Calculated properties

Calculations on CuGa$_{2}$AsSe$_{2}$ (Cmc2$_{1}$, #36) with r²SCAN yield an elastic constant C$_{44}$ of 24.6 GPa, an elastic constant C$_{55}$ of 26.1 GPa and an elastic constant C$_{66}$ of 32.9 GPa.
Calculations on Ca$_{2}$TiSnSi$_{2}$O$_{10}$ (P-1, #2) with r²SCAN yield a G of 67.2 GPa, an E of 172 GPa, a Poisson's ratio (μ) of 0.28, a density ρ of 4.05 g/cc, a bulk modulus (K) of 119 GPa and a universal anisotropy factor A$_{U}$ of 1.6.
With r²SCAN, we obtain for CrMnNi$_{4}$Sn$_{2}$ (R-3m, #166) a Fermi-level density of states g(E$_{F}$) in the presence of SOC of 0.56 per eV per atom.
Calculations on Zr$_{5}$Rh$_{6}$In (Immm, #71) with r²SCAN yield an avg. Im ε$_{inter}$ for λ from 800 to 2500 nm of 37.
Calculations on Rh$_{2}$PdAl$_{3}$ (P4/mmm, #123) with r²SCAN yield a lightness in the CIE L*a*b* color space of 75, a redness (a*) of 1, a yellowness (b*) of 12 and a chroma C* of 12.
With HSE, we obtain for HgZnTe$_{2}$ (Cm, #8) a theoretical bandgap energy of 0.97 eV.
Calculations on Ce$_{2}$YN$_{3}$ (Immm, #71) with r²SCAN yield a reflection dip wavelength λ$_{dip}$ of 460 nm and a R$_{min}$ at the reflectivity dip of 21 %.
With r²SCAN+rVV10, we obtain for Sn$_{6}$As$_{5}$ (C2/m, #12) a DOS(E$_{F}$) of 0.37 per eV per atom.
Calculations on CaZnSi3O8 (P-1) with r²SCAN yield a m$_{e}$* (DOS) of 0.50 m_0, an effective density of states at the conduction band edge at 300 K of 8.8e+18 cm^-3, an energy distance from the lowest conduction band to the next of 2.28 eV, an effective mass of a hole (m*$_{h}$) of 6.6 m_0, a hole density-of-states effective mass of 9.0 m_0 and a hole effective density of states (Nv) at 300 K of 6.7e+20 cm^-3.
With r²SCAN+U+rVV10, we obtain for TlTiSnCl$_{6}$ (C2/c, #15) an EFG tensor eigenvalue V$_{zz}$ for Sn of -6.01 ×10²¹ V/m² and a quadrupole asymmetry parameter for tin of 0.93.
With r²SCAN, we obtain for NpFe$_{2}$Si$_{2}$ (I4/mmm, #139) an average Bader charge of Np of 1.44 e, an average Bader charge of Fe of -0.11 e and an average Bader charge of Si of -0.61 e.
With r²SCAN, we obtain for La$_{3}$Co$_{2}$Si$_{3}$ (P2$_{1}$/m, #11) a V/N of 21.4 Å^3/atom.
With r²SCAN+rVV10, we obtain for La2CBr2 (R-3m) an effective mass of electrons of 0.73 m_0.
Calculations on Ca$_{2}$BiInO$_{6}$ (R-3, #148) with r²SCAN yield an energy separation between the two highest valence bands of 0.00 eV.
With r²SCAN, we obtain for Sr$_{2}$RhAu (P2$_{1}$/m, #11) an elastic constant C$_{46}$ of -0.3 GPa.
With r²SCAN, we obtain for SrAgZnSn$_{2}$ (I-4m2, #119) a Fermi-level density of states g(E$_{F}$) in the presence of SOC of 0.22 per eV per atom.
With r²SCAN+rVV10, we obtain for Cs$_{2}$NaInI$_{6}$ (Fm-3m, #225) an average atomic basin volume of cesium from Bader analysis of 43.2 Å³, an average atomic basin volume of sodium from Bader analysis of 9.5 Å³, an average atomic basin volume of indium from Bader analysis of 17.1 Å³ and an average atomic basin volume of iodine from Bader analysis of 52.2 Å³.
With r²SCAN shifted to the HSE06 gap, we obtain for RbSc$_{5}$S$_{8}$ (C2/m, #12) a refractive index at 589 nm at 18° to the c axis of 2.55, an index of refraction at 32° to the a-axis for a wavelength of 589 nm of 2.64 and an index of refraction along b at a wavelength of 589 nm of 2.71.
With r²SCAN, we obtain for LaSc3Al8 (R3m) an average atomic basin volume of lanthanum from Bader analysis of 22.8 Å³, an average atomic basin volume of scandium from Bader analysis of 13.3 Å³ and an average atomic basin volume of aluminum from Bader analysis of 21.0 Å³.
Calculations on BiInSeS$_{2}$ (P2$_{1}$/m, #11) with r²SCAN with spin–orbit coupling yield a spin splitting ΔE$_{VB}$ of 0.00 meV, a valence-band spin-splitting strength α$_{v}$ of 0.00 eV Å, a conduction-band spin splitting Δ$_{c}$ of 0.00 meV and a conduction-band spin-splitting coefficient α of 0.00 eV Å.
Calculations on MgTe (P4$_{2}$/mnm, #136) with r²SCAN+rVV10 yield an energy separation between the two highest valence bands of 0.01 eV.
Calculations on BiMoO$_{4}$F (C2/m, #12) with r²SCAN yield a bulk modulus divided by modulus of rigidity of 3.69, a longitudinal elastic wave velocity (v$_{l}$) of 3.45 km/s, a transverse sound velocity of 1.54 km/s, an average sound speed v$_{avg}$ of 1.74 km/s, a Debye temp. of 198 K and a κ$_{ph}$,min of 0.54 W m⁻¹ K⁻¹.
Calculations on K$_{2}$MoO$_{2}$(P$_{2}$O$_{7}$) (C2/c, #15) with HSE yield a theoretical bandgap energy of 4.53 eV.
With r²SCAN shifted to the HSE06 gap, we obtain for pyrochlore Lu$_{2}$Ge$_{2}$O$_{7}$ an energy at which direct absorption first reaches 10 per micrometre of 6.60 eV, an α$_{direct}$ at λ = 589 nm of 0.00 per μm and an ideal solar cell efficiency for a 0.5 μm thick absorber with direct absorption only of 0.0 %.
With r²SCAN, we obtain for pseudo-hollandite TlCr$_{5}$S$_{8}$ an elastic constant C$_{11}$ of 108 GPa, an elastic constant C$_{12}$ of 31.5 GPa, an elastic constant C$_{13}$ of 39.6 GPa, an elastic constant C$_{22}$ of 154 GPa, an elastic constant C$_{23}$ of 37.9 GPa and an elastic constant C$_{33}$ of 108 GPa.
Calculations on Pb2IBrF2 (P4mm) with r²SCAN+rVV10 yield a Pb 6s orbital occupancy per atom of 1.9, an occupied Pb 6s band centre relative to the VBM of -6.27 eV, a Pb 6p orbital occupancy per atom of 1.0, an occupied Pb 6p band centre relative to the VBM of -3.48 eV, an I 5p orbital occupancy per atom of 5.3 and an occupied I 5p band centre relative to the VBM of -1.07 eV.
With r²SCAN, we obtain for Ta4Al5 (I4/mmm) a bulk modulus K of 159 GPa.
With r²SCAN, we obtain for Y$_{4}$Ni$_{3}$Al$_{16}$ (P4/mmm, #123) an unscreened intraband plasma energy of 3.20 eV, a lowest of the three principal unscreened plasma energies of 2.06 eV, a position of the lowest plasmon resonance of 15.46 eV, an absorptance averaged over the solar spectrum in the opaque limit of 42 %, a visible light transmittance of a 10 nm film of 16 % and an energy width ΔE of the hyperbolic window of 0.00 eV.
With r²SCAN shifted to the HSE06 gap, we obtain for Pb$_{3}$(AsO$_{4}$)$_{2}$ (P2$_{1}$/c, #14) a RI (long-wavelength limit) of 2.06, an ion-clamped dielectric constant of 4.24, a refractive index at a wavelength of 589 nm of 2.11, an optical birefringence (λ → ∞) of 0.045, a birefringence Δn at 589 nm of 0.049 and an Abbe number of 27. In the lab, Pb3(AsO4)2 (P21/c) shows a refractive index of 2.14 (at 589 nm).
With r²SCAN, we obtain for CaAu$_{5}$Ge$_{2}$ (Immm, #71) a Ca 3d partial density of states at the Fermi level per eV per Ca atom of 0.24, an Au 5d partial density of states at the Fermi level per eV per Au atom of 0.091, a Ge 4s partial density of states at the Fermi level per eV per Ge atom of 0.061 and a Ge 4p partial density of states at the Fermi level per eV per Ge atom of 0.43.
Calculations on K$_{2}$Bi(CO$_{3}$)(PO$_{4}$) (P2$_{1}$/m, #11) with r²SCAN yield an enthalpy of formation of -2.01 eV/atom.
With r²SCAN, we obtain for EuMoO4F (P21/c) a ∂E$_{g}$/∂p of 17.3 meV/GPa, a theoretical hydrostatic deformation potential of the gap (dE_g/dlnV) of -1.37 eV, a theoretical change in the smallest direct energy gap per unit volumetric strain of -1.37 eV, a normalized volume derivative of the magnetic moment, (V/M)(dM/dV) of 0.08 and a bulk modulus (K) of 79.1 GPa.